Computed values

According to HSE06 ΔSCF on HSE06+D3(BJ) geometries, a Mo atom (bonded to 5 S at 2.37 to 2.40 Å; 2.3 Å from the defect's centre; 3.0 Å into the monolayer MoS2 from the other interface) at an S vacancy (charge -2; spin moment 2 μB; 1.5 Å into the monolayer MoS2 from the interface) in a stack of amorphous HfO2 on monolayer MoS2 (remark: atoms' shifts narrowly missed their lab check; one small model of the interface; the mean of any spin-split line) has a core-level Mo 3d binding-energy shift (relative to the same atom without the defect) of -1.47 eV.

At the r2SCAN ΔSCF level, a Mo atom (bonded to 2 O at 2.02 to 2.19 Å and 7 Mo at 2.55 to 3.16 Å; bonded to the added O; in the electrode's outer plane) at interstitial O (1.1 Å outside the electrode's outer plane) in a stack of Mo(110)–amorphous Al2O3–Mo(110) junction with O added at an areal density of 6.2 nm⁻² (remark: atoms' shifts narrowly missed their lab check; one small model of the interface; the stack has a lower, rebuilt form) shows a core-level Mo 3d binding-energy shift (relative to the same atom without the defect) of 0.16 eV.